Calculated properties

Formula, Space group, System, Functional, Remark, net spin within the atom's Voronoi cell [electrons]
HfO2, Pca2_1, "titanium-on-hafnium substitution adjacent to a hydrogen interstitial defect, charge -3, spin 1, about C1 symmetry, nucleus: Hf with 7 O at 2.04 to 2.28 Å, 3.51 Å from the atom with the most spin", r2SCAN on HSE06 geometries, the electron may be partly the host's own, 0.003
4H-SiC, P63mc, "Ti on Si's site next to interstitial F, 4H polytype, charge 0, spin 1/2, on the quasi-cubic site of Si, about Cs symmetry, nucleus: F with 1 C at 1.43 Å and 1 Ti at 1.87 Å, part of the defect, 1.87 Å from the atom with the most spin", r2SCAN on HSE06 geometries, this charge is never the stable one, 0.015